* inward diffusion of B at the Al/Ru-terminated RuAl(110) surface, 1.3 B atoms/nm², from its most stable site on the surface to that up to 2.15 Å deep: r²SCAN+rVV10 on rescaled rev-vdW-DF2 geometries (remark: not checked against measurements; the slab may have a lower magnetic state) overall barrier (without zero-point energy) 0.96 eV
* wurtzite AlN, Hf_Al-Zn_Al pair, charge +1, spin 1/2, about Cs symmetry, nucleus: N with 3 Al at 1.90 Å and 1 Zn at 2.19 Å, with the most spin: r²SCAN on HSE06 geometries (remark: in a test radical the isotropic part was over 25% off the all-electron value) isotropic ¹⁴N hyperfine coupling a 31.3 MHz, axial ¹⁴N hyperfine coupling b (A∥ = a + 2b) 25.7 MHz
* α-quartz SiO2(0001) with a geminal-silanol density of 9.7 nm⁻², plus 4.2 HCl/nm², recoil ejection of HCl from the surface, kick along the outward normal to the group HCl as a whole, which has no covalent bonds to the surface and whose H lies 0.93 Å below the highest atom, 1.44 nm² cell at 0 K, one trajectory after a recoil of 0.381 eV: r²SCAN molecular dynamics (remark: may be off, as the trajectory didn't conserve energy well) kinetic energy of the HCl along the normal (at 35.8 fs) 0.35 eV, kinetic energy of the HCl along the normal (at 74.8 fs) 0.32 eV, kinetic energy of the HCl along the normal (at 113.8 fs) 0.27 eV, kinetic energy of the HCl along the normal (at 157.3 fs) 0.24 eV, kinetic energy of the HCl along the normal (at 203.8 fs) 0.19 eV, kinetic energy of the HCl along the normal (at 254.8 fs) 0.16 eV
* H-terminated Si(111) (one H per surface Si atom), etch step H(g) → H (on the site's neighbour Si), with none of the surface's bonds parted (the first reaction of H• near the Ge-Si back bond of (*Si)GeH2(OH)), 1.15 nm² cell: RPBE//r²SCAN+rVV10 (remark: not checked against measurements) adsorption energy before reaction (negative if bound) 0.07 eV, reaction energy (from the separated reactants to the product) -0.56 eV
* gas-phase abstraction Cu(dmap)_2 + CH3 → Cu(CH3N(CH3)CH2C(CH3)O)(dmap) + CH4, dmap = 1-dimethylamino-2-propoxide, dmap: 1-dimethylamino-2-propoxide: ωB97M-V//ωB97X-D3(BJ) (remark: this method missed its lab check on transition metals' reaction enthalpies) reaction enthalpy at 298 K -168.1 kJ/mol, Gibbs energy of reaction at 100 °C and 1 bar -170.8 kJ/mol, Gibbs energy of reaction at 200 °C and 1 bar -170.9 kJ/mol, Gibbs energy of reaction at 300 °C and 1 bar -170.9 kJ/mol, Gibbs energy of reaction at 400 °C and 1 bar -170.7 kJ/mol
* amorphous InGaZnO4 with 6.9 OH per nm², C atom (in C7H12NOZr; bonded to H, 2 C and Zr; one of 5 alike) of the adsorbed product of the step O-Zr(C5H5)(NMe2)2* + H2O → O-Zr(C5H5)(NMe2)(OH)* + HNMe2 (earlier: ZrCp(NMe2)3 binds at O-H and loses NMe2 as HNMe2), coverage 0.86 per nm²: r²SCAN on r²SCAN+rVV10 geometries (remark: one small patch, and a learned potential made the glass; the surface is metastable, as it has a lower form; the product may have lower forms) Bader charge of C (ground state) -0.25 e, Bader charge of C (with the core hole, counting its charge) -1.29 e, adsorbate's gain of Bader electrons with the core hole (which overstates the charge transfer) 0.19, range of the initial-state C 1s shifts over the like atoms (highest less lowest) 0.11 eV
* amorphous In-Zn oxide (In:Zn = 2:1), O atom (bonded to 1 In and 2 Zn at 1.90 to 2.13 Å), defect-free, quenched sample 3: HSE06 on r²SCAN geometries (remark: such values missed their lab check; a learned potential made the glass) quadrupole coupling C_Q of ¹⁷O 4.47 MHz
* HfO2(001) (monoclinic, clean surface), Cl atom (bonded to 2 Hf of the surface) of reacted SiCl4 (split into Cl3Si (on Hf and O) and Cl (on Hf)), coverage 0.95 per nm²: PBEsol ΔSCF on r²SCAN+rVV10 geometries (remark: not checked against measurements; the surface is metastable, as it has a lower form; includes a rearrangement of the slab; other products may be lower) core-level Cl 2p3/2 binding-energy shift (relative to Cl bonded to Si in gaseous SiCl4) -1.98 eV
* amorphous ternary oxide containing gallium and zinc in a mole ratio of 5 to 1, O atom (bonded to 2 Ga and 1 Zn; 2.58 Å from the defect) at an O vacancy (charge 0; the missing O was bonded to 3 Ga; nearest metals Ga at 1.4 Å, Ga at 1.6 Å, Ga at 2.0 Å, Ga at 2.8 Å and Zn at 3.1 Å): HSE06 on r²SCAN geometries (remark: such values missed their lab check; a learned potential made the glass) quadrupole coupling C_Q of ¹⁷O 4.75 MHz
* elementary step BHCl* + * → BH* + Cl* on Rh(100): optB88-vdW//rev-vdW-DF2 (remark: not checked against measurements) reaction energy (each species adsorbed separately) -1.12 eV
* a 5-layer stack of MoSe2 in AbA CaC BcB CaC AbA stacking, sites lettered from the bottom, anions in capitals: rev-vdW-DF2 (remark: not checked against measurements) valence band maximum relative to the vacuum above -5.287 eV, conduction band minimum relative to the vacuum above -4.380 eV
* IrSi (Pnma), Hf on Si's site, rich limits set by the pure elements or spontaneous vacancies, ignoring other compounds: optB86b-vdW on r²SCAN geometries (remark: not checked against measurements) solution energy (Ir-rich, Hf from bulk Hf) -0.77 eV, solution energy (Si-rich, Hf from bulk Hf) 0.52 eV